{"formula": "rearranged amorphous HfO2 with F", "case": "recoil ejection of O from the surface, 13.32 eV primary knock-on atom O, 2.49 Å deeper than the outermost atom, 2 O–Hf bonds to the slab, directed along the normal toward vacuum, 1.19 nm² cell, 0 K, one simulation", "xc": "r2SCAN molecular dynamics", "remark": "a learned potential made the glass", "O restoring force (t = 45.45 fs) [eV/Å]": 0.65, "O restoring force (t = 56.44 fs) [eV/Å]": 0.37}